clean Ge(001) 2×1, reaction AsH3(g) → AsH2* + H* (dissociative adsorption; AsH2 goes to the Ge atom and H to the Sn atom) at the two atoms of one dimer (bare Ge and bare Sn), 2.56 nm² simulation cell | transition-state theory on r2SCAN+rVV10 (remark: this method missed its lab check on barriers) | log rate (base 10, s⁻¹ per free site) with the gas at 1 Torr as the initial state, at 300 °C 1.8 | log rate (base 10, s⁻¹ per free site) with the gas at 1 Torr as the initial state, at 400 °C 1.8 | log rate (base 10, s⁻¹ per free site) with the gas at 1 Torr as the initial state, at 500 °C 1.9 | log10 of the rate coefficient in s⁻¹ for crossing the barrier out of the adsorbed state at 300 °C 5.2 | log10 of the rate coefficient in s⁻¹ for crossing the barrier out of the adsorbed state at 400 °C 6.2 | log10 of the rate coefficient in s⁻¹ for crossing the barrier out of the adsorbed state at 500 °C 7.1
HfO2 (Pca21, no. 29), vacancy on the Hf sublattice (V_{Hf}), lowest-energy structure taken separately for each charge | DD-r2SCAN (remark: not checked against measurements) | minimum eigenvalue of the elastic dipole tensor P(q = -2), electron chemical potential at the VBM (positive for a defect that expands the host) -2.0 eV | middle eigenvalue of the elastic dipole tensor, charge state -2, EF at the valence band maximum (positive for lattice expansion) 8.5 eV | maximum eigenvalue of the elastic dipole tensor Pij for q = -2 and EF = E_VBM (positive = expansive) 18.7 eV
hydrolytic cleavage of the indium–arsenic bond of the InAs model compound In(OH)2(H2O)-AsH2 facilitated by aqueous NH3, plus 3 explicit H2O, etchant conc. 1 M, route beginning with attachment of the incoming group to the metal | LC-ωPBE-D3(BJ)/SMD//B3LYP-D4 (remark: this method missed its lab check; includes the metal's uptake of water; the metal may hold too few waters) | Gibbs energy of the third intermediate relative to the separated reactants (with the bond whole and no new group other than water on the metal, 25 °C) 32.9 kJ/mol | Gibbs free energy of the product complex relative to the separated reactants at 25 °C 27.2 kJ mol⁻¹
beta-Si3N4, Sb at the N position (Sb_{N}), 3-fold Si-coordinated N site, mean distance 1.74 Å, total magnetic moment 0 μB for q = -2 and 1 μB for q = -3 | r2SCAN + one-dimensional multiphonon theory with HSE06 coupling (remark: it has rearranged away from the named sites; one charge is never the lowest (negative U); the repulsion is overstated; depends on where the coupling is taken; such values missed their lab check badly, and real capture can be far faster) | direct nonradiative multiphonon electron capture cross section at T = 300 K, initial charge state -2 2.9e-20 cm²
bare, unpassivated (110) RuAl, surface Ru atom (bonded to 6 Al and 4 Ru, and to 2 Cl of the adsorbate; 0.2 Å above the adsorbate-free surface's top heavy atom) beside reacted SiCl4 (split into Cl2Si (on Ru) and 2 × Cl (on Al and Ru)), θ = 1.00 nm⁻² | r2SCAN+rVV10 (remark: other products may be lower) | shortest Ru-Al bond distance 2.63 Å | Ru-Al bond length (max) 2.69 Å | d_min(Ru–Ru) 2.92 Å | length of the longest ruthenium–ruthenium bond 3.10 Å | d_min(Ru_surf–Cl_ads) 2.50 Å | length of the longest ruthenium–chlorine bond to the adsorbed species 2.51 Å
methylated amorphous SiO2 (a model of SiOCH), with 2.8 Si-CH3 and 1.4 OH per nm², reaction C4H10O3P* + H2O → BuPO3H2 + OH* at a full inhibitor layer of butylphosphonic acid (bound by BuPO3H2 + OH* → PC4H10O3* + H2O; 0.7 per nm²), 1.45 nm² cell, gas at 10 Pa | transition-state theory on ωB97M-V//r2SCAN+rVV10 (remark: r2SCAN+rVV10 missed its lab check on layers' densities and losses; one patch of a glass that a learned potential made; the adsorbed product is no minimum; the products lie above the transition state; the saddle covers only an earlier part of the step; the slab may have a lower form) | lg(r_net / s⁻¹) per site, competing pathways excluded, T = 150 °C -2.4 | lg(r_net / s⁻¹) per site, competing pathways excluded, T = 250 °C -1.8 | lg(r_net / s⁻¹) per site, competing pathways excluded, T = 350 °C -1.4 | lg(r_net / s⁻¹) per site, competing pathways excluded, T = 450 °C -1.1
a-In-Ga-O (cation ratio In:Ga = 1:1), O atom (neighbours Ga at 1.88 Å (which has 5 O), Ga at 2.02 Å (5 O), In at 2.20 Å (6 O), In at 2.23 Å (5 O)), defect-free, melt-quenched sample 2 | LAK ΔSCF on r2SCAN geometries (remark: not checked against measurements; a learned potential made the glass) | ΔEB(O 1s) with respect to the pristine-film O average 0.19 eV
perovskite SrTiO3 with 5 Ca for Sr in 8 formula units, one quasi-random cell, stress-free, space group Pm, pseudocubic axes a ≤ b ≤ c | r2SCAN+rVV10 (remark: this method missed its lab check; the perovskite cell's tilts and polarity may come from its cation order; the cell is polar, so this may be a frozen ferroelectric's response; omits the quantum motion that keeps real SrTiO3 non-polar) | soft-mode wavenumber along a 82 cm^-1 | frequency of the b-polarised soft phonon 82 cm^-1 | frequency of the c-polarised soft phonon 101 cm^-1 | soft-mode fraction of the ionic dielectric tensor component ε_ion,aa 0.92 | soft-mode fraction of the ionic dielectric constant along b 0.25 | relative contribution of the soft mode to the lattice dielectric constant along c 0.15
a-InGaZnO (In:Ga:Zn = 3:1:2), In atom (bonded to 5 O; 3.85 Å from the defect) at interstitial H (charge -1; as H on metal; nearest metals Zn at 1.7 Å, In at 1.9 Å, In at 2.8 Å, Zn at 3.0 Å and Zn at 3.2 Å) | LAK on r2SCAN geometries (remark: such values missed their lab check, which had only other elements; a learned potential made the glass; usually not the lowest form at this charge; includes a lasting rearrangement of the glass) | nuclear quadrupole interaction constant C_Q(¹¹⁵In) 134 MHz
reaction 3 Ir(CH2CHCH2)3(g) + 5/3 Si3H8(g) → Ir3Si5(s) + 9 CH3CHCH2(g) + 13/6 H2(g) | rev-vdW-DF2 (remark: this method missed its lab check, putting depositions too far uphill) | electronic contribution to the reaction energy -12.86 eV | reaction Gibbs energy at 200 °C with all gaseous species at partial pressures of 1 bar -17.25 eV | reaction Gibbs energy at 300 °C with all gaseous species at partial pressures of 1 bar -18.23 eV | reaction Gibbs energy at 400 °C with all gaseous species at partial pressures of 1 bar -19.19 eV
2H-MoS2 (P63/mmc) with a substitutional Ta_Mo density of 7.7×10²⁰ cm⁻³ (4.17% of the Mo sublattice), periodically doped bulk layered solid, neutral dopants, cell held at the pristine r2SCAN+rVV10 size and shape, no spin-orbit interaction | HSE06 on r2SCAN+rVV10 geometries (remark: this method missed its lab check) | optical effective mass of holes m*_opt 0.808 m_0 | Drude plasma frequency 1.15 eV
isolated neutral Sr–Os atom pair, lowest electronic state found, relative to the separated-atom limit | scalar-relativistic CCSD(T) (remark: not checked against measurements; lacks spin-orbit coupling, which matters here) | interatomic potential at 1.8 Å 4.029 eV | interatomic potential at 2 Å 0.807 eV
AlN (F-43m, no. 216), slip by 1/2[1-10] on (111), glide set | PBEsol on r2SCAN geometries (remark: not checked against measurements) | unstable stacking fault energy γ_usf with relaxation only normal to the slip plane 8109 mJ/m²
amorphous InGaZnO4 cooled from the melt at 270 K/ps, O atom (bonded to 1 In and 2 Ga; 3.32 Å from the defect) at an O vacancy (charge +2; the missing O was bonded to 3 In; nearest metals In at 2.3 Å, In at 2.5 Å, In at 2.7 Å, In at 3.2 Å and Ga at 3.5 Å) | LAK on r2SCAN geometries (remark: such values missed their lab check; a learned potential made the glass) | electric quadrupole coupling constant C_Q of the O-17 nucleus 6.37 MHz
H-covered Ru(0001) (θ = 1 ML, fcc sites), C atom (in C10H31N5Ta, which has no bond to the surface; bonded to 3 H and N; one of 10 alike) of reacted Ta(NMe2)5 (turned into C10H31N5Ta (with H from the slab, with no bond to the surface)), θ = 0.99 nm⁻² | RPBE ΔSCF on r2SCAN+rVV10 geometries (remark: its lab check passed, but had no case like this; other products may be lower; the hole is probably overscreened in this small cell; a charge-transfer final state, so the main line may lie higher) | C 1s core-level binding energy (CLBE, Fermi-level reference, aligned to one measured peak) 286.58 eV
*NH2 → *NH + *H over Ni(111) | optB88-vdW//rev-vdW-DF2 (remark: the same calculation in rev-vdW-DF2 missed its lab check) | activation energy (Ea) relative to the adsorbed reactant state 0.82 eV